Computed values

Formula, Symmetry, Case, Method, Remark, Result, measured
YAg8Al7Te16, I-4, -, HSEsol, -, formation energy from the elements -0.51 eV per atom, -
cubic CuIn5Se4S4, No. 216, -, HSE, -, calculated minimum direct band gap 0.35 eV; calculated band gap including spin-orbit coupling 0.18 eV, "CuIn5Se4S4 (phase not stated): band gap = 1.3 eV (film, spray-pyrolysed)"
tetragonal KSnTe2, No. 140, (211) surface, r²SCAN, -, specific surface energy 0.15 J/m2, -
monoclinic Cu2CdSnTeSe3, No. 8, -, r²SCAN, -, incompressibility 57 GPa, -
BaSr5O6, C2/m, -, HSE, -, calculated minimum direct band gap 4.44 eV, -
AgIn3Sb2Te2, P-4m2, -, HSE, -, calculated band gap 0.45 eV, -
cubic W7Mo24Ge, No. 225, (111) surface, r²SCAN, -, specific surface energy 3.22 J/m2, -
triclinic Lu7Bi8RuO32, No. 1, -, B3LYP, -, volume 13.9 Å^3/atom, -
orthorhombic NdNiAl2, No. 63, -, r²SCAN, -, ρ_calc 5.61 g/cm^3; energy above the convex hull of competing phases -22 meV per atom; DOS at the Fermi level 0.46 per eV per atom, -
CaCl2-type CaBr2, -, no spin, r²SCAN, -, formation energy from the elements -2.31 eV per atom, "CaBr2 (Pnnm): formation enthalpy = -161.3 kcal/mol, or -2.332 eV/atom"
BiCdO3, R3, -, r2SCAN+rVV10, -, ρ_calc 8.63 g/cm^3; energy above the convex hull of competing phases 22 meV per atom; energy of cohesion 3.70 eV per atom, -
perovskite CaNbO3, -, (012) surface, GGA-PBEsol, perhaps lowered by a distortion, specific surface energy 1.27 J/m2, -